[r²SCAN] CsCaInBr2Cl4 [C2]: lowest zone-center optical phonon frequency (negative if imaginary) = 31.19 cm⁻¹, average ε∞ = 2.557, mean long-wavelength refractive index = 1.599
[rVV10] FeAsS4 [C2/m] (remark: not the ground state; without LO-TO splitting): highest optical phonon frequency at Γ = 334 cm⁻¹